Computed values

Task: estimate the rVV10 result for Bi3SbSe6 [Pm].
Answer: bulk modulus 37 GPa